Computed values

Compound	Space group	System	Functional	Remark	Result
monoclinic Be₂ZnCdTe₄	Pm	-	vdW-DF-cx	doubtful	orientationally averaged effective hole mass (harmonic average) 0.308 m_0
monoclinic TaNbAs₄	Cm	uniaxially strained by +1.5% along [001]	GAM	-	lowest zone-center optical phonon frequency (negative if imaginary) 112.3 1/cm
rhombohedral Cd₂Zn₃S₄Te	R3m	-	HISS	-	calculated band gap 0.8 eV
tetragonal HfScCu	P4/mmm	-	PBEsol	doubtful	electron-phonon resistivity at 300 K 151 μΩ cm
tetragonal CsBe₄P₃	P4/mmm	external pressure of 4 GPa	PBEsol+D3	-	calculated minimum direct energy gap 0.991 eV
tetragonal PdNi₂Al	P4/mmm	external pressure of 7.5 GPa	r2SCAN+SOC	-	density of states within about 0.2 eV of the Fermi energy 0.603 states/eV per atom; maximum site-projected spin moment 0.408 Bohr magnetons; magnitude of the largest atomic orbital magnetic moment 0.025 Bohr magnetons
GeSiCSn	Cc	at 2.5 GPa	HSE06	-	calculated minimum direct energy gap 0.451 eV
trigonal InB₅P₄As₂	P3m1	-	HSE06	-	formation enthalpy -0.2 eV per atom
PbSi5C6	C222	-	r2SCAN	-	calculated minimum direct energy gap 2.037 eV
trigonal SrPb₂Te₃	P3̄m1	-	PET-OMAD-S (machine-learned potential)	-	bulk modulus B_0 38 GPa
monoclinic MgGeSbAsO₈	Cm	-	MACE-MPA-0 (machine-learned potential)	-	bulk modulus B_0 70 GPa
trigonal BaMg₅P₄	P3̄m1	uniaxially strained by +2.25% along [11̄00]	r2SCAN	without LO-TO splitting	highest optical phonon frequency at Γ 358 1/cm
orthorhombic CaCdZn₂S₄	Amm2	uniaxially strained by -0.75% along [100]	PBEsol	-	volume per atom 23 A^3/atom
monoclinic NaZrAsO₅	C2/c	-	PBEsol	-	formation enthalpy -2.3 eV per atom
tetragonal FePt₂Ni	P4/mmm	ε_biax = +1% in the (001) plane	PBEsol	-	density of states within about 0.2 eV of the Fermi energy 0.879 states/eV per atom; average band velocity magnitude at E_F 3.251 10⁵ m/s; spin polarisation near the Fermi level -55.66 %; maximum site-projected spin moment 3.181 Bohr magnetons; E_strain 2.632 meV per atom; average of the two in-plane principal stresses (tension taken as positive) 3.075 GPa
CsRbSe	P4/nmm	-	PBEsol	-	elastic Debye temperature θ_D 117.2 K